Simulation summary

Calculations on CH3C(CH)O adsorbate on NiSi2(111), Si-terminated with r2SCAN+rVV10//rev-vdW-DF2 (remark: the same calculation in rev-vdW-DF2 missed its lab check) yield an energy of formation from CH4(g), H2O(g) and H2(g) of 2.59 eV.

Calculations on Ta(HCl)(NH) adsorbed on N-terminated ε-TaN(10-11) with RPBE//rev-vdW-DF2 (remark: the same calculation in rev-vdW-DF2 missed its lab check; some starts fell apart, so it may be short-lived) yield a formation energy ΔEf with respect to solid tantalum and gaseous HCl, NH3 and H2 of 0.05 eV.

Calculations on Mo(PF) on the (110) surface of molybdenum with optB88-vdW//rev-vdW-DF2 (remark: the same calculation in rev-vdW-DF2 missed its lab check; some starts fell apart, so it may be short-lived) yield a formation energy ΔEf with respect to solid molybdenum and gaseous HF, PH3 and H2 of -1.57 eV.

Calculations on Sc(acac)2 adsorbed on Sc/Si-terminated ScSi(010) (axes c < a < b) (acac: acetylacetonate) with RPBE//rev-vdW-DF2 (remark: the same calculation in rev-vdW-DF2 missed its lab check; the program warned about an electronic state) yield a formation energy ΔEf with respect to solid scandium and gaseous CH4, H2O and H2 of 5.83 eV.